Computed values

- S at the bcc Mo Σ19(116)[1-10] STGB, 1.63 solute atoms per nm²: RPBE (remark: the same calculation in r2SCAN missed its lab check) segregation energy from its most stable site in bulk Mo (negative if bound) (most stable site) -2.96 eV